Calculated properties

Crystal, Functional, Remark, Separation work [J/m2]
SiTe2(10-10) [P-3m1]/BaB2Se6(001) [Cmce] stack, r2SCAN+rVV10, this method failed a lab check: work of separation, 0.198